Calculated properties

[rev-vdW-DF2] CF3CO on I-precovered Ir(111) (2.9 I/nm²), 1.03 nm² cell: q_Bader(ads) = -0.68 e, ΔWF on adsorption = 0.40 eV, highest-frequency harmonic mode of the adsorbate = 1163 cm^-1
[a mean-field microkinetic model on rev-vdW-DF2 (worse than guessing on published processes)] thermal ALD of Ti5Si3 on Si/Ti-terminated Ti5Si3(0001) from Ti(N(CH3)2)2Cl2, then Si2Cl6, then H2, doses: 10 Pa for 2 s then 100 Pa for 10 s then 100 Pa for 10 s, with 5 s purges (remark: this model missed its lab check; growth from the precursor alone may be false; the model has no sink for the precursor's carbon, so any that stays limits growth; some by-products' volatility is assumed; no growth of Ti5Si3; that may be false, as this functional puts deposition too far uphill): net Si deposition per ALD cycle at 200 °C = 0.036 atoms/nm², net Ti deposition per ALD cycle at 200 °C = 0.00 atoms/nm²